Calculated properties

Formula  Case  Method  Remark  out-of-plane electric field Ez inside the film (negative if antiparallel to P) [MV/cm]
orthorhombic (Pca2_1) Hf0.5Zr0.5O2(001) ferroelectric capacitor with O-terminated RuO2(100) electrodes at zero bias  8 cation planes thick, ordered alloy, rutile RuO2 strained to fit the film, abrupt single-domain model, polarization counted from cubic fluorite, with 1 O removed for each outermost cation at its top interface, polarized away from the top interface  RPBE on r2SCAN+rVV10 geometries  not checked against measurements; an electrode reconstructed; sensitive to spin  -2.2
orthorhombic (Pca2_1) HfO2(001) ferroelectric capacitor with Ti-terminated TiN(111) electrodes at zero bias  8 cation planes thick, rock-salt TiN strained to fit the film, abrupt single-domain model, polarization counted from cubic fluorite, with 1/2 O added and 1/2 H added for each outermost cation at its top interface, polarized away from the top interface  r2SCAN+rVV10  not checked against measurements  0.9
wurtzite Al0.67Sc0.33N(0001) film sandwiched between two Mo(110) electrodes under short-circuit boundary conditions  8 cation planes thick, ordered alloy with zigzag chains of the rarer cation, bcc Mo strained to fit the film, abrupt single-domain model, with Al in place of all the outermost cations at its top interface, polarized toward the top interface  r2SCAN+rVV10  not checked against measurements  2.5
a shorted capacitor of polar (Pca21) ZrO2 (111) between Ru(0001) electrodes  10 cation planes thick, hcp Ru strained to fit the film, abrupt single-domain model, polarization counted from cubic fluorite  RPBE on r2SCAN+rVV10 geometries  not checked against measurements  0.8
a shorted capacitor of polar (Pca21) HfO2 (001) between Cr(110) electrodes  8 cation planes thick, bcc Cr strained to fit the film, abrupt single-domain model, polarization counted from cubic fluorite  LDA on r2SCAN+rVV10 geometries  not checked against measurements; the electrode is strained by up to 5.4%; sensitive to spin  0.9
a shorted capacitor of tetragonal (P4mm) PbTiO3 (001) between Ag(001) electrodes  16 cation planes thick, ending in TiO2 below and PbO above, fcc Ag strained to fit the film, abrupt single-domain model, polarized toward the top interface, reached by spontaneous reversal from the opposite polarity  LDA on r2SCAN+rVV10 geometries  not checked against measurements; the electrode is strained by up to 5.0%; sensitive to the k-mesh; a band edge is near the Fermi level in r2SCAN+rVV10, so carriers may spill into the film  -2.7
orthorhombic (Pca2_1) ZrO2(001) ferroelectric capacitor with N-terminated TiN(111) electrodes at zero bias  thickness: 8 cation planes, electrodes: TiN (B1) strained to the film, model: abrupt single-domain, P reference: cubic fluorite  LDA on r2SCAN+rVV10 geometries  not checked against measurements; an electrode reconstructed  8.8
slab of Pca2_1 HfO2(001) in contact on both sides with the Ni face of short-circuited NiSi2(001) electrodes  8 cation layers thick, fluorite-type NiSi2 strained to match the film, abrupt interfaces, single domain, polarization relative to cubic fluorite  PBEsol on r2SCAN+rVV10 geometries  not checked against measurements; the electrode is strained by up to 6.7%  2.9
ferroelectric Pca2_1 HfO2(001) film sandwiched between Ag(111) electrodes under short-circuit conditions  single-domain film of 8 cation layers, sharp interfaces, fcc Ag electrodes strained to the film lattice, P relative to cubic fluorite  PBEsol on r2SCAN+rVV10 geometries  not checked against measurements  -0.4
ferroelectric Pca2_1 ZrO2(001) film sandwiched between Mo(110) electrodes under short-circuit conditions  8 cation planes thick, bcc Mo strained to fit the film, abrupt single-domain model, polarization counted from cubic fluorite, with 1/2 O removed and 1/2 F added for each outermost cation at its top interface, polarized away from the top interface  TASK on r2SCAN+rVV10 geometries  not checked against measurements  0.4
ferroelectric Pca2_1 HfO2(001) film sandwiched between Au(111) electrodes under short-circuit conditions  single-domain film of 8 cation layers, sharp interfaces, fcc Au electrodes strained to the film lattice, P relative to cubic fluorite  LDA on r2SCAN+rVV10 geometries  not checked against measurements; an electrode reconstructed  0.6
short-circuited Pt(001)/BaTiO3(001)/Pt(001) capacitor with a tetragonal P4mm film  17 cation planes, terminated by BaO, fcc Pt lattice-matched to the film, abrupt interfaces, single-domain polarization, all outermost cations at the top interface substituted by Pb, downward polarization (away from the top)  RPBE on r2SCAN+rVV10 geometries  not checked against measurements  0.8